amorphous oxide of Ga and Zn in the atomic ratio 1:5, O atom (bonded to 4 Zn; 3.87 Å from the defect) at interstitial H (charge +1; as a hydroxyl; nearest metals Zn at 2.5 Å, Ga at 2.5 Å, Zn at 2.5 Å, Zn at 2.6 Å and Zn at 2.7 Å) by r2SCAN meta-GGA (remark: not checked against measurements; a learned potential made the glass; without the cell's charged background, about 0.2 eV higher per unit of positive charge; with the core hole its sign may differ) → initial-state O 1s binding-energy shift (relative to its element's mean in the defect-free film) -0.39 eV, initial-state O 1s binding-energy shift (relative to the same atom without the defect) 0.03 eV
amorphous phase of In-Ga-Zn-O with 3:1:1 cation stoichiometry, O atom (neighbours In at 2.08 Å (which has 5 O), In at 2.22 Å (6 O), In at 2.44 Å (5 O), In at 2.52 Å (5 O); 3.9 Å from the defect) at an O vacancy holding two H (charge 0; as two H on metals; the missing O was bonded to 3 In and 1 Zn; nearest metals In at 2.1 Å, In at 2.1 Å, Zn at 2.3 Å, In at 2.5 Å and Zn at 2.9 Å) by r2SCAN meta-GGA (remark: not checked against measurements; a learned potential made the glass; with the core hole its sign may differ) → initial-state O 1s binding-energy shift (relative to its element's mean in the defect-free film) -0.20 eV, initial-state O 1s binding-energy shift (relative to the same atom without the defect) 0.37 eV